Simulation summary

GGA-PBE gives Ta2Ru5SnB2 (space group P4/mbm) an incompressibility of 264 GPa. r²SCAN+U predicts that CrTc3O6 (space group P1, #1) has an incompressibility of 234 GPa. GGA-PBE predicts that HfCoGa (space group Pnma, #62) has an incompressibility of 150 GPa. r²SCAN gives Pd6PtZn2Tl (space group Cmmm, #65) an incompressibility of 161 GPa.